RbAgF4 in I4/mcm | r2SCAN+rVV10 | volume per atom: 18 Å^3/atom